DFT results

formula & case & functional & remark & vacuum level at the polarization's positive face minus that at its negative face [eV] \\
\hline
freestanding (101)-oriented Hf$_{0.5}$Zr$_{0.5}$O$_{2}$ thin film 8 cation layers thick, cut from the ferroelectric orthorhombic Pca2_1 phase & 4 H$_{2}$O adsorbed per side and 1 H⁺ moved to the negative side from the positive side for every 37 Å², alternately stacked Hf and Zr planes, polar direction parallel to c & r2SCAN on r2SCAN+rVV10 geometries & not checked against measurements; some molecules are loosely bound and turn easily; sensitive to the arrangement of H & 1.33 \\
freestanding (011)-oriented ZrO$_{2}$ thin film 8 cation layers thick, cut from the ferroelectric orthorhombic Pca2_1 phase & 4 adsorbed H$_{2}$O per face in a 38 Å² cell, negative face given 1 H⁺ taken from the positive face, polar direction c & r2SCAN+rVV10 & not checked against measurements; some molecules are loosely bound and turn easily; sensitive to the arrangement of H & 0.93 \\